DFT results

formula  space group  functional  result
Fe22 O40 Zn7  P1  r2SCAN+U  Young's modulus 189 GPa
Mg1 O6 Sc2 Zr1  R3  DFT (r2SCAN)  Young's modulus 222 GPa
Li2 O6 Tc1 W1  R3  r2SCAN+U  Young's modulus 86 GPa
Cs2 I5 K1 Li2  C2/m  DFT (r2SCAN)  Young's modulus 15 GPa
keutschite (AgCu2AsS4)  -  hybrid DFT (HSE06)  Young's modulus 67 GPa; shear modulus G 25 GPa; bulk modulus (K) 67 GPa
Co2 Pd7 Te6  C2  DFT (r2SCAN)  Young's modulus 80 GPa
B16 Fe1 Mn3  P2/m  DFT (r2SCAN)  Young's modulus 584 GPa
Li9Ca2AlNF13  I4mm  DFT (r2SCAN)  Young's modulus 140 GPa